{"compound": "Cs2AcLaSeS3", "space_group": "#6", "method": "MACE-MPA-0+D3(BJ) (machine-learned potential)", "formation enthalpy [eV/atom]": -1.89}
{"compound": "MnFe2ZnN", "space_group": "#123", "method": "r2SCAN+rVV10", "formation enthalpy [eV/atom]": -0.20}
{"compound": "Zr2Ir3Cd2", "space_group": "R-3m", "method": "PET-OMat-S (machine-learned potential)", "formation enthalpy [eV/atom]": -0.52}
{"compound": "RhCu5", "space_group": "#123", "method": "TM", "remark": "doubtful: it includes the strain energy of another functional's geometry", "formation enthalpy [eV/atom]": 0.04}
{"compound": "In3Al2P3As2", "space_group": "R3m", "method": "r2SCAN meta-GGA", "formation enthalpy [eV/atom]": -0.47}
{"compound": "WIrGe", "space_group": "F-43m", "method": "HSE06 hybrid DFT", "formation enthalpy [eV/atom]": 0.00}
{"compound": "SnSi4GeC4", "space_group": "#8", "method": "DFT (PBEsol)", "formation enthalpy [eV/atom]": 0.18}
{"compound": "Y3Zn2CdIn6", "space_group": "#12", "method": "HSE06 hybrid DFT", "formation enthalpy [eV/atom]": -0.47}